Task: estimate the r²SCAN result for Ti2Pd2Cu2InAl (space group No. 115).
Answer: density 8.010 g/cm³, mean distance to the nearest neighbour 2.653 Å, lattice constant a 4.348 Å, lattice constant c 6.332 Å and mean distance from the Cu site to its 13 nearest neighbours 2.827 Å

Task: estimate the r²SCAN result for CsAgF2 (space group R-3m) (remark: without LO-TO splitting).
Answer: top optical phonon 477 cm⁻¹

Task: estimate the HSE result for Fe5Ga (space group No. 12).
Answer: net moment 2.34 μB per atom

Q: What does HSE give for Sn2GePb9 (space group P3m1) (remark: without LO-TO splitting)?
A: The top optical phonon is 174 cm⁻¹.

Q: What does BEEF-vdW give for ZnBiI (space group No. 63) (remark: without LO-TO splitting)?
A: The top optical phonon is 174 cm⁻¹.

Q: What does GW (G₀W₀@HSE06) give for Na2CuAsS4 (space group I-42m) (on the lattice of Na2CuSbS4)?
A: The calculated smallest direct gap is 2.494 eV.

Task: estimate the GGA-PBEsol result for Ca4Pt (space group No. 221) (remark: without LO-TO splitting).
Answer: top optical phonon 221 cm⁻¹

Q: What does PET-OMat-S (machine-learned potential) give for NiPt2Co (space group No. 123) (remark: doubtful: the cell and its end members may not have kept one structure)?
A: The energy of mixing from Ni3Co and Pt3Co in the Pm-3m structure is -48.03 meV/atom.